r2SCAN+rVV10//rev-vdW-DF2 run on the reaction NiO(acac)* → Ni(acac)* + O* on Ni(111), acac: acetylacetonate (remark: the same calculation in rev-vdW-DF2 missed its lab check) finished: barrier height from the adsorbed reactant to the transition state = 0.37 eV
HSE06 run on monoclinic HfO2 [P2_1/c, no. 14], point defect Mo(i), charge +3, spin 1/2, about C1 symmetry, nucleus: Mo with 7 O at 2.03 to 2.29 Å and 1 Hf at 2.50 Å, part of the defect and with the most spin (remark: transition-metal guests' couplings missed their lab check; the orbital term is left out, and may be large) finished: smallest-magnitude principal value of the ⁹⁵Mo hyperfine tensor = -2.12 MHz, middle-magnitude principal component of the molybdenum-95 hyperfine interaction = 53.1 MHz, largest-magnitude principal component of the molybdenum-95 hyperfine interaction = 95.5 MHz, core spin-polarisation contribution to A_iso(⁹⁵Mo) = 14.5 MHz
r2SCAN molecular dynamics run on initially clean TiN(100) with 22.4 F atoms added per nm², recoil ejection of F from the surface, kick along the outward normal to the F atom, which has 1 F-Ti bond to the surface and is outermost, 0.71 nm² cell at 0 K (remark: not checked against measurements) finished: est. post-escape outward K.E. of F (recoil energy 5.929 eV) = 0.17 eV, est. post-escape outward K.E. of F (recoil energy 7.745 eV) = 2.15 eV
HSE06 run on alpha-Al2O3 [R-3c, no. 167], point defect K(Al), charge -2, K relaxed off the site finished: smallest eigenvalue of the on-site force-constant matrix of K = 7.4 eV/Å², on-site force constant of K along the intermediate principal axis = 22.9 eV/Å², on-site force constant of K along the stiffest direction = 22.9 eV/Å²
RPBE//rev-vdW-DF2 run on ring scission of cyclo[CCCCHCH]* giving the open chain CCHCHCC* on Al-terminated RuAl(100) finished: barrier height from the adsorbed reactant to the transition state = 1.66 eV
LDA run on a 4-layer stack of MoS2 in AbA CaC AbA BaB stacking, sites lettered from the bottom, anions in capitals (remark: not checked against measurements) finished: V_2 − V_1 (mean electrostatic potential at each layer's atoms, layers numbered from the bottom) = 94.5 mV, V_3 − V_2 (mean electrostatic potential at each layer's atoms, layers numbered from the bottom) = -81.7 mV, V_4 − V_3 (mean electrostatic potential at each layer's atoms, layers numbered from the bottom) = -15.3 mV
HSE06 on r2SCAN geometries (VASP) run on InSb [F-43m], Be on In's site at the intrinsic stacking fault on (111), charge -1 (remark: not checked against measurements; uncertain by about 0.005 eV from the potential step across the fault) finished: dopant segregation energy at the site closest to the fault plane, taken from the side of the polar fault with the lower dopant energy, negative values meaning segregation is favored = 0.051 eV, dopant segregation energy at the most favorable site near the fault, taken from the side of the polar fault with the lower dopant energy, negative values meaning segregation is favored = 0.017 eV
PBEsol + Landauer transport run on Ti substituting for Al at the (211) twin boundary in θ-CuAl2, 1.36 solute atoms per nm² (remark: the same calculation in r2SCAN missed its lab check on pure metals' clean boundaries; may include another fault beside the boundary; may not be converged) finished: ΔRA relative to the clean boundary = 0.125 fΩ m², Sharvin-corrected specific resistance = 0.991 fΩ m², electron reflection coefficient R (mean) = 49.5 %, Landauer conductance per unit area = 0.4990 ×10¹⁵ S/m²
rev-vdW-DF2 run on beta-Si3N4 (remark: not checked against measurements; has imaginary modes) finished: Gibbs free energy of formation at 200 °C from solid Si and N2 gas at 1 bar (harmonic approximation) = -0.899 eV per atom, Gibbs free energy of formation at 300 °C from solid Si and N2 gas at 1 bar (harmonic approximation) = -0.843 eV per atom, Gibbs free energy of formation at 400 °C from solid Si and N2 gas at 1 bar (harmonic approximation) = -0.787 eV per atom
r2SCAN+rVV10 run on clean Ta(110) surface, surface Ta atom (bonded to 10 Ta, and to O of the adsorbate; level with the adsorbate-free surface's top heavy atom; one of 2 alike) beside reacted H2O (split into OH (on Ta) and H (on Ta)), coverage 0.81 per nm² (remark: other products may be lower) finished: minimum Ta–Ta bond length = 2.79 Å, largest bonded Ta–Ta distance = 3.30 Å, Ta–O bond length to the adsorbate = 2.23 Å
r²SCAN run on amorphous InGaZnO4 of low density (5.53 g/cm³), O atom (bonded to 2 In and 2 Zn; 3.44 Å from the defect) at an O vacancy (charge +2; the missing O was bonded to 3 In and 1 Zn; nearest metals In at 2.2 Å, In at 2.4 Å, In at 2.8 Å, In at 3.3 Å and Zn at 3.5 Å) (remark: such values missed their lab check; a learned potential made the glass; includes a lasting rearrangement of the glass; the sign means little, as η is near 1) finished: electric quadrupole coupling constant C_Q of the O-17 nucleus = -1.15 MHz, electric-field-gradient (EFG) asymmetry η = 0.93
rev-vdW-DF2//r2SCAN+rVV10 run on atomic H adsorbed on Si(111), with one CH3 on each top Si atom, coverage 0.87 per nm² (remark: not checked against measurements; the gap nearly closes, so it's sensitive to the cell and method; at best metastable, as a reacted form is lower in r2SCAN+rVV10; a bond of the surface opens) finished: adsorption energy (negative if bound) = -0.58 eV, energy of adsorption from half an isolated H2 molecule = 1.84 eV
DD-PBE0 on r2SCAN+rVV10 geometries run on perovskite cell of 8 CaTiO3 units with 1 of its titanium atoms replaced by hafnium, stress-free, space group P1 (remark: not checked against measurements) finished: computed E_g = 4.08 eV
r²SCAN run on Zr-for-Al substitution at the Σ5 (310)[001] symmetric tilt grain boundary in NiAl of CsCl type, one solute atom per 0.78 nm² (remark: not checked against measurements; the host has moments that may be an artifact) finished: Rice-Wang change in cleavage work per impurity atom (negative when embrittling), impurity left in place on cleavage = 0.22 eV, change in the Griffith work of interfacial separation due to the solute (solute left at the site where cleavage finds it) = 0.05 J m-2, E(solute at its as-cleaved free-surface site) − E(solute substituted in bulk NiAl) = -0.77 eV
RPBE//rev-vdW-DF2 run on an adlayer of NH2 on Al/Rh-terminated RhAl(110), 1.01 nm² cell (remark: not checked against measurements; the surface itself rearranges; at best metastable in rev-vdW-DF2) finished: adlayer formation energy per adsorbate at 14.8/nm², with gaseous NH3 and H2 as reference states = 0.81 eV
PBE0-D3(BJ)//ωB97X-D3(BJ) run on gaseous MoCl2(NH2)⁺, triplet, cation of: amidodichloromolybdenum (remark: the singlet is spin-contaminated, so the true gap is probably about twice this) finished: electronic energy difference (singlet minus triplet) = 0.31 eV